Simulation summary

When an In atom (neighbours O at 2.16, 2.19, 2.20, 2.21 and 2.24 Å; H at 1.89 Å; nearest metal Ga at 3.09 Å; 1.89 Å from the defect) at interstitial H (charge -1; as H on metal; nearest metals In at 1.9 Å, In at 2.0 Å, Ga at 2.7 Å, Ga at 2.8 Å and Zn at 3.0 Å) in InGaZnO4 (amorphous, quench rate = 3 K/ps) is calculated with DFT (r2SCAN) (remark: such values missed their lab check, which had only other elements; a learned potential made the glass; usually not the lowest form at this charge), the indium-115 quadrupolar coupling C_Q is -194 MHz and the EFG asymmetry parameter η is 0.56.